DFT results

carbon interstitial near the interface of nitrided SiO2 on polar 4H-SiC surfaces (0.6 Å into the amorphous SiO2 from interface 2, the C face, (000-1), of 4H-SiC against nitrided SiO2, bonded to 1 N + 1 O + 1 Si at charge +2, bonded to 1 N + 1 O + 2 Si at charge -2) was studied in TASK (remark: one site in one model; one charge is only metastable; includes a wider rearrangement of the stack; its depth differs with its charge; the same calculation in HSE06 missed its lab check), where its defect level (+1/0) above EV of 4H-SiC equals -1.12 eV.